First-principles data

crystal & symmetry & case & functional & remark & result \\
\hline
HfSiO4 & I41/amd & Be on Si's site & r2SCAN & this charge state isn't settled & distance between Be and its nearest neighbor O in the +1 charge state 1.58 Å; displacement of Be from the lattice site in charge state +1 0.03 Å \\
bixbyite-phase In$_2$O$_3$(111) after hydroxylation, with 3.4 OH/nm² in bridging positions & - & C atom (in CH4InO; bonded to 3 H and In) of the adsorbed product of the step O-InMe2* + H2O → O-InMe(OH)* + CH4 (earlier: InMe3 binds at O-H and loses Me as CH4), adsorbed at an areal density of 0.56/nm² & r²SCAN ΔSCF on r²SCAN+rVV10 geometries & its lab check passed, but had no case like this; the product may have lower forms & C 1s core ionization energy (relative to the vacuum level of the surface with no adsorbate, calibrated using one experimental peak) 288.72 eV \\
ordered Mg$_{0.5}$Zn$_{0.5}$O & No. 26 & Zn-site Ba, alloy with an ordered atomic arrangement & r2SCAN & - & distance between Ba and its nearest neighbor O in the +1 charge state 2.39 Å; displacement of Ba from the lattice site in charge state +1 0.20 Å; distance between Ba and its nearest neighbor O in the 0 charge state 2.43 Å; displacement of Ba from the lattice site in charge state 0 0.03 Å \\
(0001) surface of β-Si$_3$N$_4$ bearing 6.0 NH$_2$ and 6.0 NH per square nanometer & - & band of the skeletal bend at C bonded to three C and Ru (mixed with the C-C stretch of CH2 bonded to two C; antisymmetric Ru-C stretch of CH bonded to two C and Ru; the lower in wavenumber of 2 such; one mode per cell) at the reacting site after the step N-H* + Ru(EtCp)(dmpd) → N-Ru(EtCp)* + Hdmpd (dmpd = 2,4-dimethylpentadienyl), in-plane cell area of 1.5 nm² & r²SCAN+rVV10 & not checked against measurements; the product may have lower forms & integrated IR absorption intensity per cell, polarised along the surface normal 0.3 km/mol \\
Ge-doped GaP (F-43m, 3.9×10²⁰ cm⁻³, 1.56% of P sites substituted) & - & regularly spaced neutral dopants, constrained to the pristine r2SCAN cell, no SO coupling & LAK on r²SCAN geometries & not checked against measurements; its carriers are neither clearly free nor bound & E$_c$(L) − E$_{CBM}$ in the undoped host 0.229 eV; L-valley energy shift with respect to the CB edge due to doping 0.000 eV; energy of the Γ valley above the CBM (undoped) 0.660 eV; doping shift ΔE$_Γ$ − ΔE$_c$ of the CB valley at Γ relative to the band edge -0.004 eV \\
cubic La2O3 & Ia-3 & interstitial P & HSE06 & a lower state may be missing; this method missed its lab check & highest thermodynamically stable charge state 5 e; minimum stable charge state -3 e \\
pristine monoclinic HfO$_2$($\bar{1}$11) & - & P atom (in Cl2P; bonded to 2 Cl, and to O of the surface) of reacted PCl3 (split into Cl2P (on Hf and O) and Cl (on Hf)), adsorbed at an areal density of 0.76/nm² & PBEsol ΔSCF on r²SCAN+rVV10 geometries & its lab check passed, but had no case like this; other products may be lower & P 2p3/2 core ionization energy (relative to the vacuum level of the surface with no adsorbate, calibrated using one experimental peak) 138.37 eV \\
excess Ta atom in non-crystalline Si$_2$N$_2$O & - & charge 0 e, most stable site in each amorphous cell, cell-averaged & r2SCAN & a learned potential made the glass; the guest binds to a flaw of the glass in some cells & M$_{tot}$ 1 μ_B \\
IGZO & No. 10 & pair made of In-site Sn and Zn-site Li, cation-ordered structure, In site coordinated by 6 O, average distance 2.19 Å, total magnetic moment 1 μB for q = +1 and 0 μB for q = 0, metastable configuration for q = +1 & HISS & the pair isn't bound at some charges; such values missed their lab check & E$_{em}$ for electron capture at q = +1 (vertical, if radiative) 1.89 eV; optical ionization energy (vertical) for hole detrapping from charge +1 2.15 eV \\
GaF3(01-12) with one added GaF3 unit & - & reaction Ga(NH3)2* + 3 F* → GaF3(NH3)2(g) at the added Ga atom (originally bonded to 6 F), 2.01 nm² cell & HSE06-D3(BJ)//r²SCAN+rVV10 & not checked against measurements; a state may be metastable & E$_{des}$ of the etch product 3.35 eV \\
the reaction Ta(CH3)3Cl2* → Ta(CH2)(CH3)2Cl2* + H* on Al-terminated Al3Ta(110) precovered with 7.2 Cl per nm² & - & 1.4 nm² cell & RPBE//rev-vdW-DF2 & the surface itself rearranges; the layer rearranges into a lower form than its reference; the layer has a lower arrangement that the search missed; counts from the reactant's rearranged layer; may include a further rebuilding of the surface; a lower path may have been missed; the reactant is unbound in this method, so this means little & reaction barrier measured from the adsorbed reactant 2.20 eV \\
diffusion of the Si vacancy along the (103)[010] symmetric tilt grain boundary in C11b WSi2 & - & - & RPBE & not checked against measurements & ΔE$_{seg}$ (reference: same defect in bulk WSi$_2$, negative = segregation favored) -1.05 eV \\
excess Sn atom in non-crystalline Zr$_2$Al$_2$O$_7$ & - & charge +3 e, most stable site in each amorphous cell, cell-averaged & r2SCAN & this method missed its lab check; a learned potential made the glass & distance from Sn to its nearest neighbor 2.04 Å \\
clean ($\bar{1}$11) surface of monoclinic ZrO$_2$ & - & recoil ejection of O from the surface, kick 25° from the outward normal at a random open azimuth to the outermost O, which has 2 O-Zr bonds to the surface, 1.33 nm² cell at 0 K, single trajectory after a 13.18 eV recoil & r²SCAN molecular dynamics & - & net upward shift of the oxygen atom 58.09 fs into the trajectory 3.51 Å \\
(111) surface of aluminum, initially bare, with 3.6 oxygen atoms added per square nanometer & - & recoil ejection of O from the surface, outward normal impulse on an outermost oxygen atom bound to the surface via 3 aluminum neighbors, recoil energy 9.299 eV, one trajectory in a 0.83 nm² simulation cell at 0 K & r²SCAN molecular dynamics & - & net upward shift of the oxygen atom 5.19 fs into the trajectory 0.54 Å; net upward shift of the oxygen atom 11.05 fs into the trajectory 1.07 Å; net upward shift of the oxygen atom 17.09 fs into the trajectory 1.51 Å; net upward shift of the oxygen atom 26.59 fs into the trajectory 2.03 Å; net upward shift of the oxygen atom 38.77 fs into the trajectory 2.56 Å; net upward shift of the oxygen atom 51.27 fs into the trajectory 3.00 Å \\
InAl3P4 & P-43m & Ca on Al's site, an ordered alloy & HSE06 & - & distance between Ca and its nearest neighbor P in the 0 charge state 2.69 Å; displacement of Ca from the lattice site in charge state 0 0.26 Å; distance between Ca and its nearest neighbor P in the -1 charge state 2.68 Å; displacement of Ca from the lattice site in charge state -1 0.03 Å \\